First-principles data

We ran r2SCAN on P substituting for Ge in an amorphous Ti0.62(Si,Ge)0.38 contact film on Si0.5Ge0.5 (sample 1, site 7, 8 Ti and 1 Si neighbors) and found that its volume change on adding the dopant is -2.44 Å^3, its residual energy E_res after removing the dopant is 0.00016 eV and its absolute residual volume change after dopant removal is 0.11 Å^3.